r2SCAN gives Ge_Zn in monoclinic Ba2O3Zn in C2/c, #15 (1 out of 4) a substitution energy of 1.06 eV.

HSEsol gives hexagonal PdS2V in P-6m2, #187 an electronic DOS in a window of about ±0.2 eV centered on the Fermi energy of 0.343 states/eV per atom and a ⟨v_F⟩ of 4.458 10⁵ m/s.

r2SCAN gives Ag_Zn in perovskite zinc metagermanate in Pnma, #62 (1 out of 8) a substitution energy of 4.06 eV.

r²SCAN+rVV10 predicts that neutral S_Pb (site 3 of 4) in orthorhombic Pb4S7Sn3 in Imm2, #44 (28 atoms/cell) has a calculated electronic gap between occupied and empty levels of 0.000 eV.

HSE06 gives Br_Se in tetragonal Ag2Ba2F2SeTe in P4mm, #99 (1 out of 4) (remark: doubtful: it includes the strain energy of another functional's geometry) a substitution energy of 1.05 eV.

PET-MAD-S 1.6 (machine-learned potential) predicts that YLu2Sc3Pd6 in Immm has a bulk modulus B_0 of 91 GPa.

vdW-DF-cx predicts that Z-phase CrNNb(101) (11.1 Å thick film) (remark: doubtful: it includes the strain energy of another functional's geometry) has a γ_surf of 3.95 J m-2.

HSE06 gives neutral V_La (14-fold site) in orthorhombic AgLa6Mg5 in Cmmm, #65 (relative to the pure elements, supercell of 36 atoms) (remark: doubtful: it includes the strain energy of another functional's geometry) an energy of formation of 2.14 eV.